First-principles data

Task: estimate the r2SCAN meta-GGA result for Sr₂SnGe₂ (P4/mbm, tetragonal).
Answer: states at the Fermi level per eV per atom of its element (Sr 4d) 0.26, states at the Fermi level per eV per atom of its element (Sn 5s) 0.13, states at the Fermi level per eV per atom of its element (Sn 5p) 0.29, states at the Fermi level per eV per atom of its element (Ge 4s) 0.049 and states at the Fermi level per eV per atom of its element (Ge 4p) 0.51

Task: estimate the r2SCAN meta-GGA result for Mg₃MnTa₃N₈ (R3̄m, rhombohedral).
Answer: states at the Fermi level per eV per atom of its element (Mn 3d) 0.21, states at the Fermi level per eV per atom of its element (Ta 5d) 0.47 and states at the Fermi level per eV per atom of its element (N 2p) 0.073

Task: estimate the r2SCAN meta-GGA result for ZrTiN₂ (P4/mmm, tetragonal).
Answer: states at the Fermi level per eV per atom of its element (Zr 4d) 0.37, states at the Fermi level per eV per atom of its element (Ti 3d) 1.01 and states at the Fermi level per eV per atom of its element (N 2p) 0.11

Task: estimate the r2SCAN meta-GGA result for Zr4Nb2C3P3 (C2/c).
Answer: states at the Fermi level per eV per atom of its element (Zr 4d) 0.39, states at the Fermi level per eV per atom of its element (Nb 4d) 0.51, states at the Fermi level per eV per atom of its element (C 2p) 0.081 and states at the Fermi level per eV per atom of its element (P 3p) 0.13

Q: What does r2SCAN meta-GGA give for ScZrCoRu (P4mm, tetragonal)?
A: The states at the Fermi level per eV per atom of its element (Sc 3d) is 0.30, the states at the Fermi level per eV per atom of its element (Zr 4d) is 0.27, the states at the Fermi level per eV per atom of its element (Co 3d) is 0.18 and the states at the Fermi level per eV per atom of its element (Ru 4d) is 0.23.

Task: estimate the r²SCAN+rVV10 result for CaTi8S16 (P-3m1).
Answer: states at the Fermi level per eV per atom of its element (Ca 3d) 0.073, states at the Fermi level per eV per atom of its element (Ti 3d) 1.05 and states at the Fermi level per eV per atom of its element (S 3p) 0.11

Task: estimate the r2SCAN meta-GGA result for BaRhZn₂ (R3̄m, rhombohedral).
Answer: states at the Fermi level per eV per atom of its element (Ba 5d) 0.60, states at the Fermi level per eV per atom of its element (Rh 4d) 0.48 and states at the Fermi level per eV per atom of its element (Zn 3d) 0.013

Q: What does r2SCAN meta-GGA give for Sr3Pd2Au (Cmmm)?
A: The states at the Fermi level per eV per atom of its element (Sr 4d) is 0.43, the states at the Fermi level per eV per atom of its element (Pd 4d) is 0.060 and the states at the Fermi level per eV per atom of its element (Au 5d) is 0.028.

Task: estimate the r2SCAN meta-GGA result for TiPd3Pt6 (P21/m).
Answer: states at the Fermi level per eV per atom of its element (Ti 3d) 0.32, states at the Fermi level per eV per atom of its element (Pd 4d) 1.15 and states at the Fermi level per eV per atom of its element (Pt 5d) 0.96

Q: What does r2SCAN meta-GGA give for MgVB₄ (Immm, orthorhombic)?
A: The states at the Fermi level per eV per atom of its element (V 3d) is 0.28 and the states at the Fermi level per eV per atom of its element (B 2p) is 0.051.

Q: What does r2SCAN meta-GGA give for Ca3CuIn3Ge2 (P-62m)?
A: The states at the Fermi level per eV per atom of its element (Ca 3d) is 0.14, the states at the Fermi level per eV per atom of its element (Cu 3d) is 0.065, the states at the Fermi level per eV per atom of its element (In 5s) is 0.069, the states at the Fermi level per eV per atom of its element (In 5p) is 0.17, the states at the Fermi level per eV per atom of its element (Ge 4s) is 0.029 and the states at the Fermi level per eV per atom of its element (Ge 4p) is 0.20.

Task: estimate the r2SCAN meta-GGA result for Ni2RuPtAl4 (R-3m).
Answer: states at the Fermi level per eV per atom of its element (Ni 3d) 0.90, states at the Fermi level per eV per atom of its element (Ru 4d) 0.86, states at the Fermi level per eV per atom of its element (Pt 5d) 0.60 and states at the Fermi level per eV per atom of its element (Al 3p) 0.33

Q: What does r2SCAN meta-GGA give for Mg₆AuZn₅ (P2/m, monoclinic)?
A: The states at the Fermi level per eV per atom of its element (Au 5d) is 0.042 and the states at the Fermi level per eV per atom of its element (Zn 3d) is 0.004.

Task: estimate the r2SCAN meta-GGA result for Sr₂NiPdIn₄ (Amm2, orthorhombic).
Answer: states at the Fermi level per eV per atom of its element (Sr 4d) 0.32, states at the Fermi level per eV per atom of its element (Ni 3d) 0.45, states at the Fermi level per eV per atom of its element (Pd 4d) 0.15, states at the Fermi level per eV per atom of its element (In 5s) 0.050 and states at the Fermi level per eV per atom of its element (In 5p) 0.39

Task: estimate the r2SCAN meta-GGA result for Au5GaSn (P4/mmm).
Answer: states at the Fermi level per eV per atom of its element (Au 5d) 0.10, states at the Fermi level per eV per atom of its element (Ga 4s) 0.099, states at the Fermi level per eV per atom of its element (Ga 4p) 0.42, states at the Fermi level per eV per atom of its element (Sn 5s) 0.12 and states at the Fermi level per eV per atom of its element (Sn 5p) 0.46

Task: estimate the r²SCAN+rVV10 result for Fr₂Rb₂CuO₂ (C2/m, monoclinic).
Answer: states at the Fermi level per eV per atom of its element (Cu 3d) 0.013 and states at the Fermi level per eV per atom of its element (O 2p) 0.028

Task: estimate the r2SCAN meta-GGA result for Zr₆GeTe₂ (P6̄2m, hexagonal).
Answer: states at the Fermi level per eV per atom of its element (Zr 4d) 0.90, states at the Fermi level per eV per atom of its element (Ge 4s) 0.012, states at the Fermi level per eV per atom of its element (Ge 4p) 0.12, states at the Fermi level per eV per atom of its element (Te 5s) 0.011 and states at the Fermi level per eV per atom of its element (Te 5p) 0.074

Q: What does r2SCAN meta-GGA give for Rh3SnH (Pm-3m)?
A: The states at the Fermi level per eV per atom of its element (Rh 4d) is 0.65, the states at the Fermi level per eV per atom of its element (Sn 5s) is 0.18, the states at the Fermi level per eV per atom of its element (Sn 5p) is 0.19 and the states at the Fermi level per eV per atom of its element (H 1s) is 0.051.

Task: estimate the r2SCAN meta-GGA result for La₁₂Ir₆In (Im3̄, cubic).
Answer: states at the Fermi level per eV per atom of its element (La 5d) 0.67, states at the Fermi level per eV per atom of its element (La 4f) 0.080, states at the Fermi level per eV per atom of its element (Ir 5d) 0.32, states at the Fermi level per eV per atom of its element (In 5s) 0.004 and states at the Fermi level per eV per atom of its element (In 5p) 1.60

Task: estimate the r2SCAN meta-GGA result for RbLiAmO₃ (Cmcm, orthorhombic).
Answer: states at the Fermi level per eV per atom of its element (Am 6d) 0.045, states at the Fermi level per eV per atom of its element (Am 5f) 1.16 and states at the Fermi level per eV per atom of its element (O 2p) 0.11

Task: estimate the r2SCAN meta-GGA result for Mg₈NiSn₂ (Immm, orthorhombic).
Answer: states at the Fermi level per eV per atom of its element (Ni 3d) 0.34, states at the Fermi level per eV per atom of its element (Sn 5s) 0.035 and states at the Fermi level per eV per atom of its element (Sn 5p) 0.44

Task: estimate the r2SCAN meta-GGA result for U₂OsC₂ (I4/mmm, tetragonal).
Answer: states at the Fermi level per eV per atom of its element (U 6d) 0.19, states at the Fermi level per eV per atom of its element (U 5f) 0.63, states at the Fermi level per eV per atom of its element (Os 5d) 0.17 and states at the Fermi level per eV per atom of its element (C 2p) 0.044

Q: What does r2SCAN meta-GGA give for YIrSi₂ (Immm, orthorhombic)?
A: The states at the Fermi level per eV per atom of its element (Y 4d) is 0.43, the states at the Fermi level per eV per atom of its element (Ir 5d) is 0.30 and the states at the Fermi level per eV per atom of its element (Si 3p) is 0.21.

Q: What does r²SCAN+rVV10 give for LaYSb (I4/mmm, tetragonal)?
A: The states at the Fermi level per eV per atom of its element (La 5d) is 0.90, the states at the Fermi level per eV per atom of its element (La 4f) is 0.076, the states at the Fermi level per eV per atom of its element (Y 4d) is 0.91, the states at the Fermi level per eV per atom of its element (Sb 5s) is 0.008 and the states at the Fermi level per eV per atom of its element (Sb 5p) is 0.082.

Task: estimate the r2SCAN meta-GGA result for LaPd2Sn (P63/mmc).
Answer: states at the Fermi level per eV per atom of its element (La 5d) 0.65, states at the Fermi level per eV per atom of its element (La 4f) 0.082, states at the Fermi level per eV per atom of its element (Pd 4d) 0.27, states at the Fermi level per eV per atom of its element (Sn 5s) 0.026 and states at the Fermi level per eV per atom of its element (Sn 5p) 0.82

Q: What does r2SCAN meta-GGA give for BaZnInSn2 (I-4m2)?
A: The states at the Fermi level per eV per atom of its element (Ba 5d) is 0.22, the states at the Fermi level per eV per atom of its element (Zn 3d) is 0.004, the states at the Fermi level per eV per atom of its element (In 5s) is 0.090, the states at the Fermi level per eV per atom of its element (In 5p) is 0.22, the states at the Fermi level per eV per atom of its element (Sn 5s) is 0.047 and the states at the Fermi level per eV per atom of its element (Sn 5p) is 0.18.

Task: estimate the r2SCAN meta-GGA result for YZrPSe (R3m).
Answer: states at the Fermi level per eV per atom of its element (Y 4d) 0.29, states at the Fermi level per eV per atom of its element (Zr 4d) 0.65, states at the Fermi level per eV per atom of its element (P 3p) 0.031 and states at the Fermi level per eV per atom of its element (Se 4p) 0.041

Task: estimate the r2SCAN meta-GGA result for TaNbW₂ (P4/mmm, tetragonal).
Answer: states at the Fermi level per eV per atom of its element (Ta 5d) 0.49, states at the Fermi level per eV per atom of its element (Nb 4d) 0.49 and states at the Fermi level per eV per atom of its element (W 5d) 0.67

Q: What does r2SCAN meta-GGA give for Hf₆PdC₄ (Cmcm, orthorhombic)?
A: The states at the Fermi level per eV per atom of its element (Hf 5d) is 0.36, the states at the Fermi level per eV per atom of its element (Pd 4d) is 0.16 and the states at the Fermi level per eV per atom of its element (C 2p) is 0.082.

Q: What does r²SCAN+rVV10 give for SrY₅Se₆ (C2/m, monoclinic)?
A: The states at the Fermi level per eV per atom of its element (Sr 4d) is 0.32, the states at the Fermi level per eV per atom of its element (Y 4d) is 0.82 and the states at the Fermi level per eV per atom of its element (Se 4p) is 0.070.

Q: What does r2SCAN meta-GGA give for Ti₂RhPtGa₂ (P6̄m2, hexagonal)?
A: The states at the Fermi level per eV per atom of its element (Ti 3d) is 1.03, the states at the Fermi level per eV per atom of its element (Rh 4d) is 0.43, the states at the Fermi level per eV per atom of its element (Pt 5d) is 0.28, the states at the Fermi level per eV per atom of its element (Ga 4s) is 0.048 and the states at the Fermi level per eV per atom of its element (Ga 4p) is 0.30.

Task: estimate the r2SCAN meta-GGA result for Y₄PdAg₂Ga (R3̄m, rhombohedral).
Answer: states at the Fermi level per eV per atom of its element (Y 4d) 0.82, states at the Fermi level per eV per atom of its element (Pd 4d) 0.14, states at the Fermi level per eV per atom of its element (Ag 4d) 0.067, states at the Fermi level per eV per atom of its element (Ga 4s) 0.023 and states at the Fermi level per eV per atom of its element (Ga 4p) 0.43